DFT results

Crystal & Space group & System & Theory & N(E$_F$) [states/(eV atom)] \\
\hline
RhAl & Pm$\bar{3}$m & free-standing [100] NW (diameter 1.46 nm), 38 atoms per repeat, as Al19Rh19 & PBEsol + non-self-consistent spin-orbit coupling on rescaled r2SCAN geometries & 0.288 \\
Al & Fm$\bar{3}$m & freestanding 0.71 nm thick membrane with (110) surface orientation, made, 5 atomic layers & r2SCAN & 0.302 \\
Mo & Im$\bar{3}$m & freestanding 1.34 nm thick membrane with (110) surface orientation, made, 6 atomic layers & r2SCAN & 0.689 \\
Ir & Fm-3m & free-standing 2.32 nm thick (110) film, 17 atomic layers & r2SCAN & 1.04 \\